Q: What does HSE06 hybrid DFT give for a neutral O vacancy (4-fold site) in Mn2V2O7 (P-1) (66-atom cell, from the pure elements) (remark: doubtful: it includes the strain energy of another functional's geometry)?
A: The energy of formation is 3.42 eV.

Q: What does PET-MAD-S 1.6 (machine-learned potential) give for a neutral beryllium vacancy (site 3 of 3) in rhombohedral Be3Nb (R-3m, no. 166) (supercell of 48 atoms, under niobium-rich conditions)?
A: The energy of formation is 1.93 eV.

Task: estimate the DFT (PBEsol) result for a neutral lanthanum vacancy in tetragonal LaY2In (I-4m2, no. 119) (36-site supercell, all Δμ = 0 relative to the elemental phases).
Answer: energy of formation 1.60 eV

Task: estimate the SOGGA result for a neutral rubidium vacancy in tetragonal Rb2NiBr4Cl2 (I4/mmm, no. 139) (36-site supercell, all Δμ = 0 relative to the elemental phases) (remark: doubtful: it includes the strain energy of another functional's geometry).
Answer: energy of formation 4.60 eV

Task: estimate the r2SCAN meta-GGA result for a neutral Sb-on-In antisite (site 3 of 5) in In5AlAs2Sb4 (Pm) (24-atom cell, from the pure elements) (remark: doubtful).
Answer: energy of formation 1.78 eV

Q: What does DFT (PBEsol) give for neutral copper on the palladium site in orthorhombic Pd4Cu5 (Immm, no. 71) (supercell of 27 atoms, under copper-rich conditions)?
A: The energy of formation is -0.16 eV.

Q: What does r2SCAN meta-GGA give for a neutral gallium vacancy (4-fold site) in orthorhombic Sr2Pt4Ga3As (C222, no. 21) (30-site supercell, all Δμ = 0 relative to the elemental phases)?
A: The energy of formation is 0.76 eV.

Q: What does r2SCAN+rVV10 give for neutral hydrogen at an interstitial site in hexagonal CaNi5 (P6/mmm, no. 191) (supercell of 36 atoms, under nickel-rich conditions) (remark: doubtful: it includes the strain energy of another functional's geometry)?
A: The energy of formation is -0.20 eV.